With LAK, we obtain for an isolated sheet of GeSb$_{2}$Se$_{4}$ (space group R3m) (1 layer) (remark: doubtful) a conduction band minimum below the vacuum level of 4.36 eV.

With PET-OMat-S+D3(BJ) (machine-learned potential), we obtain for Cd$_{4}$Hg$_{2}$SSe$_{5}$ (space group P1) a volume per atom of 28.4 Å^3/atom.

Calculations on rock-salt barium sulfide (110) (space group Fm-3m) (6.7 Å film) with PBE yield a theoretical min. direct gap of 1.083 eV. When bulk BaS (NaCl type, Fm-3m) is measured, the smallest direct gap is 3.94 eV (single crystal, 2 K, direct gap at X point).

With PET-OMat-S (machine-learned potential), we obtain for ScHfSi (space group P6$_{3}$/mmc) an enthalpy of formation of -0.50 eV/atom.

Calculations on the point defect V$_{\mathrm{Si}}^{×}$ (site 3 of 3) in SnSi$_{5}$C$_{6}$ (space group R3) (24-atom cell, from the pure elements) with SevenNet-0 (machine-learned potential) yield an energy of formation of 7.98 eV.

With PBEsol, we obtain for InGaAlAsSb$_{2}$ (space group C222) an enthalpy of formation of 0.02 eV/atom.

Calculations on the point defect Ti$_{\mathrm{i}}^{×}$ in Cu$_{2}$CdTiS$_{4}$ (space group I-42m) (32-atom cell) with PBEsol (remark: doubtful: the moment doesn't fit the electron count, so bands are partly filled on this k-mesh) yield a total spin moment per cell of 1.704 μ_B and a largest local spin magnetic moment μ$_{spin}$ of 0.399 μ_B.

Calculations on a neutral P vacancy (site 2 of 2) in Al6P5N (space group P31m) (36-atom cell) with LDA (remark: doubtful) yield a total spin moment per cell of 0.250 μ_B and a largest local spin magnetic moment μ$_{spin}$ of 0.008 μ_B.

With r2SCAN, we obtain for the point defect O$_{\mathrm{N}}$ (site 4 of 4) in tin nitride (space group P31c) (1 in 16) an energy of substitution of -2.31 eV.

Calculations on In$_{2}$Ga$_{5}$P$_{7}$ (space group Imm2) with r2SCANh yield a theoretical largest spacing between adjacent energy levels near the Fermi level of 2.110 eV and a theoretical gap between the highest occupied and lowest unoccupied levels of 2.110 eV.

Calculations on the (11-20) surface of NiCoO2 (space group R-3m) (5.6 Å film) with PBEsol yield an average distance from each atom to its closest neighbor of 1.795 Å, a film thickness (nucleus to nucleus) of 4.065 Å and a minimum distance between any two atoms of 1.768 Å.

Calculations on a sheet of Mo2S3Se with HSE06 yield a conduction band minimum below the vacuum level of 4.11 eV.

With PBEsol, we obtain for ordered Rb$_{0.5}$Li$_{0.5}$F (001) (space group C2/c) (11.6 Å film) a conduction band minimum below the vacuum level of 0.81 eV.

With GLLB-SC, we obtain for PbSnO$_{2}$ (space group P2$_{1}$/m) a theoretical min. direct gap of 2.621 eV.

With HSE06, we obtain for ordered In$_{0.6}$Al$_{0.4}$P$_{0.4}$As$_{0.6}$ (11-20) (space group R3m) (6.2 Å film) a valence band maximum below the vacuum level of 5.69 eV.

Calculations on the point defect Ga$_{\mathrm{Si}}$ in HfCoNiSi$_{2}$ (space group I-4m2) (1 in 10) with PBEsol yield an energy of substitution of 1.10 eV.

With PBE, we obtain for InGaNAs (11-20) (space group P3m1) (7.4 Å film) a valence band maximum below the vacuum level of 4.70 eV.

With r2SCAN, we obtain for Bi substituting for Sb in AuSb2 (space group Pa-3) (6.25% Bi) a lattice parameter along the a axis of 6.745 Å, a mean distance between the dopant and its 4 nearest neighbours of 2.893 Å and a lattice volume change on a per-atom basis of 0.536 %.

Calculations on the (001) surface of Na2LiNi3O6 (space group P-1) (12.4 Å film) with PBE yield a largest local spin magnetic moment μ$_{spin}$ of 0.820 μ_B.

Calculations on YSc$_{2}$AlN$_{4}$ (space group C2/m) with PBE yield a wavenumber of the lowest-lying optical phonon at the Brillouin zone centre (negative if imaginary) of -107.8 1/cm.

Calculations on the (010) surface of GeSiO4 (space group Cmmm) (12.4 Å film) with PBEsol (remark: doubtful: it includes the strain energy of another functional's geometry) yield a surface energy σ of 1.16 J/m2.

With PET-OMat-S (machine-learned potential), we obtain for ordered Ga$_{0.5}$Al$_{0.5}$P$_{0.75}$As$_{0.25}$ (space group R3m) a volume per atom of 21.5 Å^3/atom.

Calculations on Co$_{4}$AlSiO$_{8}$ (space group F-43m) with r2SCAN (remark: doubtful: it includes the strain energy of another functional's geometry) yield an enthalpy of formation of -1.94 eV/atom.

Calculations on the (100) surface of Cs4PF (space group Pmn21) (8.5 Å film) with PBEsol yield a theoretical energy band gap of 0.00 eV.